Pca2₁ ZrO2:N (6.25% anion-site substitution, 3.12% of O sites vacant for charge compensation), σ = 0, Zr32O58N4 simulation cell, monodomain, direction 1 = longest axis, direction 3 = +P defined from the fluorite structure
functional: GGA-PBEsol
remark: not checked against measurements; the polar phase is strongly distorted; a more distorted form of the stress-free polar phase is lower
piezoelectric modulus d33: -0.2 pm/V
piezoelectric modulus d31: -0.1 pm/V
piezoelectric modulus d32: -2.0 pm/V
piezoelectric modulus d15: 1.5 pm/V
piezoelectric modulus d24: 15.6 pm/V
d33,f with in-plane substrate clamping, along c: -0.90 pm/V

gaseous GeI4, name: germanium tetraiodide
functional: PBE0-D3(BJ)//ωB97X-D3(BJ)
vertical ionization potential: 9.11 eV

gas-phase dissociative ionization e⁻ + S2 → S⁺ + S + 2 e⁻, parent molecule: disulfur
functional: r2SCAN-D4//ωB97X-D3(BJ)
remark: not checked against measurements
Eth (thermochemical, 0 K): 15.13 eV

e + CrO2Br → Br + CrO2+ + 2e (dissociative ionization, gas phase)
functional: PBE0-D3(BJ)//ωB97X-D3(BJ)
remark: not checked against measurements
Eth (thermochemical, 0 K): 12.83 eV

GaN (gallium(III) nitride), point defect O_i, neutral defect, directionally averaged
functional: HSE06 (partly with r2SCAN force constants) + T-matrix and Boltzmann transport
remark: the same calculation in r2SCAN missed its lab check
n_defect for a 10% reduction in κL at 300 K: 3.1e+18 cm^-3
n_defect for a 50% reduction in κL at 300 K: 5.5e+19 cm^-3

Al(C2H5)F2 on Al-terminated RuAl(100)
functional: rev-vdW-DF2
ΔZPVE on adsorption: 0.01 eV
Bader net charge Q_ads: -0.47 e
ΔWF on adsorption, 1.07 nm² per adsorbate: 0.31 eV
highest harmonic wavenumber of the adsorbate: 2978 cm⁻¹

NH* → H* + N* on NH-precovered Ru(0001) (5.9 NH/nm²), surface cell area 1.02 nm²
functional: r2SCAN+rVV10//rev-vdW-DF2
remark: the same calculation in rev-vdW-DF2 missed its lab check on clean surfaces' barriers
activation barrier relative to the adsorbed reactant: 1.20 eV
reverse activation barrier from the separately adsorbed products: 1.32 eV
ΔETS relative to the clean surface (gas-phase reference for both): 0.68 eV

XeF2 adsorbate on an unpassivated Si0.5Ge0.5(100) substrate, p(2×2) buckled-dimer reconstruction, coverage 0.82 per nm², reacted: split into Xe (unbound) and 2 × F (on Si), 2 Xe-F bonds opened
functional: r2SCAN+rVV10
remark: one random arrangement of the alloy
summed Bader charge over the original adsorbate atoms: -1.76 e
vacuum energy level shift on adsorption: 0.22 eV

substoichiometric polar Pca2_1 Hf0.5Zr0.5O2 with uncompensated oxygen vacancies occupying 3.12% of the O sublattice, (001) film, 0% biaxial strain, one Hf16Zr16O62 SQS
functional: r2SCAN+rVV10
⟨Z*⟩ of Hf: 5.29 e
⟨Z*⟩ of Zr: 5.12 e
⟨Z*⟩ of O: -2.69 e

alpha-aluminium oxide (space group R-3c), (C_Al + N_O) complex, charge +1, spin 1/2, about C1 symmetry, nucleus: O with 1 C at 1.31 Å and 2 Al at 2.02 to 2.21 Å, 2.3 Å from the atom with the most spin
functional: PBEsol on HSE06 geometries
remark: this charge is never the stable one
isotropic ¹⁷O hyperfine constant A_iso: -1.53 MHz
¹⁷O dipolar hyperfine coupling T (A∥ = a_iso + 2T): -6.46 MHz
¹⁷O quadrupole coupling constant: -7.81 MHz
integrated spin magnetization in the atom's Voronoi volume: 0.035 electrons

substrate-free cubic CeO2 film (Fm-3m fluorite phase, (110) orientation, 8 cation layers), exchange of one O for 2 Cl on both faces, 1 per face per 42 Å² cell
functional: r2SCAN+rVV10
remark: not checked against measurements
surface stress along the 5.43 Å cell edge (tensile positive): -1.20 N/m
surface stress perpendicular to the 5.43 Å cell edge (tensile positive): 0.52 N/m
magnitude of the surface shear stress along the 5.43 Å cell edge: 0.10 N/m

SrTiO3 in its perovskite form, (110) film at +3% biaxial strain, space group Cc, pseudocubic axes a ≤ b
functional: PBEsol on r2SCAN+rVV10 geometries
remark: not checked against measurements
mean Born dynamical charge of oxygen in the a direction: -3.05 e
average Born dynamical charge of O along b: -3.05 e
mean oxygen Born dynamical charge along c: -2.84 e

O–Si bond scission of SiO* to O* + Si* over Mo(111)
functional: r2SCAN+rVV10//rev-vdW-DF2
remark: not checked against measurements
reaction energy with each species adsorbed separately: -0.50 eV

vapor-phase ligand metathesis of MoCl5 with Si2H6 giving MoHCl4 and SiH3SiH2Cl
functional: transition-state theory with Eckart tunneling on r2SCAN-D4//ωB97X-D3(BJ)
remark: not checked against measurements
base-10 logarithm of the limiting high-pressure rate constant k∞ in cm³ molecule⁻¹ s⁻¹ at 100 °C: -22.7
base-10 logarithm of the limiting high-pressure rate constant k∞ in cm³ molecule⁻¹ s⁻¹ at 200 °C: -21.0
base-10 logarithm of the limiting high-pressure rate constant k∞ in cm³ molecule⁻¹ s⁻¹ at 300 °C: -19.9
base-10 logarithm of the limiting high-pressure rate constant k∞ in cm³ molecule⁻¹ s⁻¹ at 400 °C: -19.1

gaseous C2Cl4⁻, doublet, anion of: tetrachloroethylene
functional: ωB97X-D3(BJ)
zero-point energy correction: 0.357 eV
lowest harmonic vibrational frequency: 41 cm⁻¹
highest vibrational frequency in the harmonic approximation: 1653 cm⁻¹

gas-phase reaction CH3CH(CH3)NCHCHO → CH3CHCH2 + NHCHCHO
functional: PBE0-D3(BJ)
remark: not checked against measurements
ΔrH(298 K): 108.2 kJ mol⁻¹
ΔrS(298 K, 1 bar): 176 J/(mol K)

CrF(H2O)5²⁺ (aq), geometry: octahedral, multiplicity: 4
functional: ωB97M-V/SMD//B3LYP-D4 with no outer waters
E_HOMO: -11.586 eV
energy of the lowest unoccupied molecular orbital (which may be diffuse): -0.147 eV
ΔE_solv (continuum model): -1003.8 kJ mol⁻¹
molecular dipole moment referenced to the center of mass: 9.66 D

polar orthorhombic (space group No. 29) Hf0.5Zr0.5O2 co-substituted with Gd (6.25% of cation sites) and Si (3.12% of cation sites) plus compensating O-site vacancies (1.56% of O sites), 0 GPa, one Zr15Hf14Gd2SiO63 quasirandom supercell, spatially uniform +P to −P switching, cross-plane oxygen motion through Pbcm
functional: r²SCAN
remark: not checked against measurements
energy barrier for polarization reversal: 147.5 meV per formula unit
total energy change on polarization reversal with the dopant configuration frozen: 12.4 meV per formula unit
Ps along c (ΔP/2): 72.0 μC cm⁻²

N on O's site in amorphous In-Ga oxide (In:Ga = 2:1), mean over sites
functional: r²SCAN
remark: a learned potential made the glass; not checked against measurements, and a related check on crystals missed; a single hole may be bound too weakly
(+/0) level's depth below the conduction band minimum: 0.53 eV
(0/-) level's depth below the conduction band minimum: 0.30 eV
(+/0) level relative to the valence band maximum: 0.92 eV
(0/-) level relative to the valence band maximum: 1.16 eV

surface reaction CH3OH_ads → CH3O_ads + H_ads on single-crystal Ni(111)
functional: rev-vdW-DF2
remark: this method missed its lab check
activation barrier relative to the adsorbed reactant: 0.90 eV
ETS − E(gas-phase reactant): 0.32 eV

hexagonal La2O3 (space group P-3m1), Al on La's site, charge +1, spin 1/2, about Cs symmetry, nucleus: Al with 4 O at 1.80 to 1.81 Å, part of the defect, 3.39 Å from the atom with the most spin
functional: PBEsol on HSE06 geometries
aluminum-27 nuclear quadrupole coupling eQV_zz/h: 7.92 MHz
integrated spin magnetization in the atom's Voronoi volume: -0.002 electrons

Sb on an interfacial Si site (coherent interface, C54 TiSi2(001) / O-terminated α-quartz SiO2(0001)), substituting for Si 1.5 Å from the interface plane, one solute atom per 0.59 nm², matched at 1:1 surface cells, rotated by 0.1°, SiO2 strained by -2.9% and -3.4%, with a the shortest axis and c the longest
functional: r²SCAN
remark: not checked against measurements; an idealized interface, with no sites tried inside the SiO2
segregation energy relative to a substitutional site in bulk TiSi2 (negative = favorable segregation): -0.03 eV

attack of H3PO4(aq) that breaks the Si–N bond of Si(NHSiH3)2(NH2)-NH2 (a cluster representing silicon nitride), microsolvated by 3 extra waters, 1 mol/L etchant, associative route, not the most favorable path found
functional: PBE0-D3(BJ)/SMD//B3LYP-D4
remark: this method missed its lab check; rough, as a constrained structure stands in for a saddle; ωB97M-V's Si-N barriers are far below those from measured etch rates
Gibbs free energy barrier at 25 °C (largest rise from the reactants or any preceding minimum): 33.0 kJ mol⁻¹

Mo3Si (space group Pm-3n), Mo on Si's site paired with one Si vacancy
functional: GGA-PBEsol
remark: not checked against measurements
binding energy Eb (positive = bound) for Si vacancy and Mo on Si's site: 0.01 eV

one Ir atom on free-standing monolayer 1H-WS2 with one W vacancy
functional: RPBE on r2SCAN+rVV10 geometries
remark: the same calculation in r2SCAN+rVV10 missed its lab check
−ΔE_ads at the most stable site, relative to the free atom: 8.80 eV
energy at the most stable site relative to an adatom on the pristine sheet: -6.74 eV

TiN(001)/m-ZrO2(010)/TiN(001) (+5.5 O/nm²), O atom (bonded to 1 Ti at 1.93 Å and 2 Zr at 2.04 to 2.17 Å; 1.9 Å into the monoclinic ZrO2(010) from the electrode's outer plane) in a stack
functional: r2SCAN ΔSCF
remark: atoms' shifts narrowly missed their lab check; one small model of the interface; the oxide's binding energies are probably too high
BE(O 1s) from the Fermi level after calibration against a single measured line: 530.09 eV

bond-breaking step that turns adsorbed AlClI3 into adsorbed AlClI2 plus iodine adatom on Al/Sc-terminated Al3Sc(111)
functional: r2SCAN+rVV10//rev-vdW-DF2
remark: the same calculation in rev-vdW-DF2 missed its lab check; further bonds break past the saddle
activation barrier relative to the adsorbed reactant: 0.21 eV

SiH2F2 adsorbate on Si-terminated RhSi(011) with the MnP structure (lattice axes b < a < c)
functional: detailed balance with unit sticking on r2SCAN+rVV10//rev-vdW-DF2
remark: the same calculation in rev-vdW-DF2 missed its lab check on binding energies; some starts fell apart, so it may be short-lived
common logarithm of the desorption rate coefficient k_des in s⁻¹ at 200 °C: 9.3
common logarithm of the desorption rate coefficient k_des in s⁻¹ at 300 °C: 10.5
common logarithm of the desorption rate coefficient k_des in s⁻¹ at 400 °C: 11.2

the gas-phase reaction SiF3I → SiF3 + I
functional: rev-vdW-DF2//PBE0-D3(BJ)
ΔrH(298 K): 310.4 kJ mol⁻¹

about 10 Å of melt-quenched W2N sandwiched between fcc Ir(111) contacts, mean of 3 small samples, listed from the bottom up, close-packed rows parallel, the two leads aligned
functional: r²SCAN
remark: this method missed its lab check; a learned potential made the glass
minimum rigid work of separation over all cuts: 4.08 J m⁻²
relaxed work of separation at the weakest rigid cut: 3.93 J m⁻²

Si-terminated C54-TiSi2(111) surface with one Si atom at 3.1 Å depth replaced by Hf, crystal axes a, b, c in order of increasing length
functional: BEEF-vdW on rescaled rev-vdW-DF2 geometries
remark: the same calculation in rev-vdW-DF2 missed its lab check on pure metals; the clean surface is partly reconstructed
E_sub (Hf replacing Si, solid Hf and Si as references): 0.80 eV
energy of segregation from the corresponding site 4.4 Å deep to this site (negative if favorable): -0.45 eV

amorphous In-Zn-O with In:Zn = 2:1, O atom (bonded to 4 In; 3.67 Å from the defect) at an O vacancy holding one H (charge +1; as H on metal; the missing O was bonded to 3 In and 1 Zn; nearest metals Zn at 2.2 Å, In at 2.2 Å, In at 2.3 Å, In at 2.3 Å and Zn at 3.4 Å)
functional: LAK on r2SCAN geometries
remark: such values missed their lab check; a learned potential made the glass
¹⁷O quadrupolar coupling constant C_Q: 3.51 MHz